rhombohedral Ca₃Mg₇Zn₂ in R3̄m, No. 166, substitutional silver on the zinc site, 1 in 8 / PET-OMAD-S (machine-learned potential) / substitution energy E_sub: -0.2 eV
tetragonal TaMoN in P4/nmm, No. 129, substitutional tin on the tantalum site, 1 in 8 / WC (remark: doubtful: it includes the strain energy of another functional's geometry) / substitution energy E_sub: 4.7 eV
tetragonal SrTiO3 in I4/mcm, Ba substituting for Ti, 1 in 8 / r²SCAN / substitution energy E_sub: 10.8 eV
trigonal Zr₆CuTe₂ in P31m, No. 157, substitutional sulfur on the tellurium site, 1 in 12 / r2SCAN+SOC (remark: doubtful: it includes the strain energy of another functional's geometry) / substitution energy E_sub: -0.6 eV